interstitial O at the asymmetric 53° GB in hexagonal close-packed Ru with boundary planes (12 -10 -2 3)/(-4 -6 10 13), MLIP stability rank 65/161 (rank 1 most stable), solute coverage 0.77 atoms/nm²; PBEsol (remark: not checked against measurements); segregation energy from its most stable site in bulk Ru (negative if bound) -1.11 eV